First-principles data

We ran harmonic transition-state theory on rev-vdW-DF2 on the surface reaction Rh(cyclo[C(CH<sub>2</sub>)CHCHCHCH])_ads → Rh_ads + cyclo[C(CH<sub>2</sub>)CHCHCHCH]_ads on Rh(211) (remark: this method missed its lab check on barriers; an adsorbate's ring lies on the surface, and has nearly left its metal) and found that its log10 k<sub>f</sub>(200 °C) in s⁻¹ is 7.8, its log10 k<sub>f</sub>(300 °C) in s⁻¹ is 8.7 and its log10 k<sub>f</sub>(400 °C) in s⁻¹ is 9.3.
We ran harmonic transition-state theory on optB88-vdW//rev-vdW-DF2 on the reaction Ir(cod)(Cp)* → Ir(cyclo[CCH2CH2CHCHCH2CH2CH])(Cp)* + H* on Ir(111) precovered with 7.4 O per nm² (1.61 nm² cell, cod: 1,5-cyclooctadiene) (remark: the same calculation in rev-vdW-DF2 missed its lab check on clean surfaces' barriers; the barrier may be too high, as the path starts above the reactants' lowest state; may be too fast, as any rise to the separated fragments isn't counted) and found that its log10 k<sub>f</sub>(200 °C) in s⁻¹ is -0.8, its log10 k<sub>f</sub>(300 °C) in s⁻¹ is 1.7 and its log10 k<sub>f</sub>(400 °C) in s⁻¹ is 3.5.
We ran harmonic transition-state theory on r2SCAN+rVV10//rev-vdW-DF2 on the reaction Ru(C6H6)(tmm)* → Ru(C6H6)* + tmm* on Ru(0001) precovered with 3.1 tmm per nm² (1.59 nm² cell, tmm: trimethylenemethane) (remark: the same calculation in rev-vdW-DF2 missed its lab check on clean surfaces' barriers; only an estimate, as no saddle converged; may be too fast, as any rise to the separated fragments isn't counted) and found that its log10 k<sub>f</sub>(200 °C) in s⁻¹ is -52.8, its log10 k<sub>f</sub>(300 °C) in s⁻¹ is -41.2, its log10 k<sub>f</sub>(400 °C) in s⁻¹ is -33.1 and its base-10 logarithm of the reaction probability per incident gas molecule at 300 °C, if not blocked by the layer is -52.9.
When the reaction MoI2* + H* → MoI* + HI* on Mo(111) is calculated with harmonic transition-state theory on optB88-vdW//rev-vdW-DF2 (remark: the same calculation in rev-vdW-DF2 missed its lab check on barriers), the log10(k<sub>f</sub>/s⁻¹) at 200 °C, per site at unit coverages is -13.3, the log10(k<sub>f</sub>/s⁻¹) at 300 °C, per site at unit coverages is -8.7, the log10(k<sub>f</sub>/s⁻¹) at 400 °C, per site at unit coverages is -5.4 and the log10 of the backward rate constant in site⁻¹ s⁻¹ at 300 °C and unit coverages is 12.2.